## 4H-carborundum (P6₃mc), Fᵢ-S_C associate, ground-state structure at each charge state q
HSE06 hybrid DFT results
remark: not checked against measurements
relaxation volume of the defect with charge +1, electron chemical potential at the VBM: 17.2 Å^3
relaxation volume in charge state +1 with the Fermi level at the conduction band minimum: 17.5 Å^3
dΔE_f/dε for (001) in-plane biaxial strain (positive in tension), q = +1, ε_F = 0 at the VBM: -467 meV/%
minimum ∂E_form/∂ε over orientations, uniaxial tension along [100] with lateral relaxation, charge state +1, Fermi level at E_v: -185 meV/%
formation energy change per unit tensile strain under [100] uniaxial stress, highest value over orientations, q = +1, E_F at the valence band maximum: -184 meV/%